- BaSr3F8 in Pm-3m, neutral F vacancy, 24-atom cell: DFT (PBE) total spin magnetic moment of the cell 1 μB, maximum spin magnetic moment on a single atom 0.029 μB
- defect chalcopyrite ZnAl2Se4, Ge at the Al position (site 1 of 2), 1 of 10 replaced: DFT (PBE) total spin magnetic moment of the cell 0.998 μB, maximum spin magnetic moment on a single atom 0.151 μB